{"formula": "tetragonal MgPd4PtSb", "sg": "P4/mmm", "xc": "DFT (r2SCAN)", "DOS at the Fermi level [per eV per atom]": 0.27}
{"formula": "Ba4Ta3VO12", "sg": "Im-3m", "xc": "r2SCAN+U", "DOS at the Fermi level [per eV per atom]": 0.14}